crystal; space group; system; theory; remark; result; observed
DyCoSi3; I4mm, no. 107; -; DFT-HSE06; -; magnetic moment per atom 0.91 μB/atom; -
ordered Cd0.75Hg0.25Te; P-4m2, no. 115; -; DFT-PBEsol; -; volume per atom 34.3 Å3/atom; -
L12 CrPd3; -; -; rVV10; not the ground state; "density of states N(E) averaged over approximately EF ± 0.2 eV 1.446 states/eV per atom; avg. Fermi velocity vF 2.371 10⁵ m/s; spin polarisation of the electronic states near the Fermi level 54.57 %; largest atomic spin magnetic moment 2.937 Bohr magnetons"; -
In5NP2As2; R3m, no. 160; at p = 2 GPa; DFT-r2SCAN; -; volumetric strain -2.709 %; -
scandium(III) sulfide (Sc2S3); R-3c, no. 167; -; RS-DDH; -; computed Eg 2.56 eV; Sc2S3 (Fddd): band gap 2.8 eV
Zr2VFe3; R-3m; -; PBEsol+SOC; doubtful: the result may owe much to the strain of another method's geometry; magnetic moment per atom 0.53 μB/atom; -
Y2Pd2O5; P4_2/m, no. 84; -; DFT-PBEsol; -; ΔHf -2.26 eV/atom; -
IrSnS; P21/c; -; DFT-PBEsol; -; minimum optical phonon frequency ω_min at the Γ point (imaginary modes negative) 91.05 1/cm; -
K2CdTe2; Ibam, no. 72; -; PET-MAD-S 1.6 (machine-learned potential); -; bulk modulus B 17 GPa; -
V2NiSi; P4/mmm, no. 123; -; rev-vdW-DF2; doubtful: it includes the strain energy of another functional's geometry; ΔHf -0.42 eV/atom; -
LT-TiPtGe; -; at p = 10 GPa; HSE12s; -; volume per atom 16.4 Å3/atom; -
CrCoPd2; P4/mmm, no. 123; -; MS-PBEl; -; "density of states N(E) averaged over approximately EF ± 0.2 eV 0.875 states/eV per atom; avg. Fermi velocity vF 3.684 10⁵ m/s; spin polarisation of the electronic states near the Fermi level 21.51 %; largest atomic spin magnetic moment 3.141 Bohr magnetons"; -
stannite-type CuZn2GaS4; -; -; DFT-r2SCAN; without LO-TO splitting; highest optical phonon frequency at Γ 354 1/cm; -
ordered Ba0.25Sr0.75Mg; Im-3m, no. 229; -; DFT-r2SCAN; -; "density of states N(E) averaged over approximately EF ± 0.4 eV 0.877 states/eV per atom; Voigt–Reuss–Hill shear modulus 11.68 GPa; Young's modulus (Voigt–Reuss–Hill average) 29.22 GPa; largest normal-mode wavenumber at the simulation cell's Brillouin-zone center 172.8 1/cm; enthalpy of mixing ΔH_mix from the Pmma end members BaMg and SrMg 8.118 meV atom⁻¹; ν (Hill average) 0.250"; -
NaAsSe3; C2/m, no. 12; -; AM05; doubtful: it includes the strain energy of another functional's geometry; ΔHf -0.32 eV/atom; -
SrRhGa; P4/nmm, no. 129; -; HISS; -; volume per atom 24.3 Å3/atom; -
CaRhGeSi2; I4mm, no. 107; -; SCAN+rVV10; -; volume per atom 17.5 Å3/atom; -
AgCu2AsTe4; I-42m; -; PET-OMat-S (machine-learned potential); -; minimum optical phonon frequency ω_min at the Γ point (imaginary modes negative) 39.26 1/cm; -
nickel carbide (Ni3C); R-3c, no. 167; -1% [11-20] uniaxial strain; DFT-r2SCAN; -; mean transverse strain ε_trans 0.389 %; -
Sc3N2; R-3m, no. 166; -; DFT-r2SCAN; -; minimum optical phonon frequency ω_min at the Γ point (imaginary modes negative) 136.5 1/cm; -
MgZr2Ta; Cmmm, no. 65; -; PET-MAD-S 1.6 (machine-learned potential); -; minimum optical phonon frequency ω_min at the Γ point (imaginary modes negative) 69.95 1/cm; -
ordered AlAs0.5Sb0.5; Pmn2_1, no. 31; -; DSH; -; computed Eg^dir 1.401 eV; -
HfSn2Se6; C2/m, no. 12; -; vdW-DF2; -; volume per atom 29.5 Å3/atom; -
ordered Sr0.5Ca0.5O; I4_1/amd, no. 141; -3% [110] uniaxial strain; MACE-MPA-0 (machine-learned potential); -; volume per atom 15.6 Å3/atom; -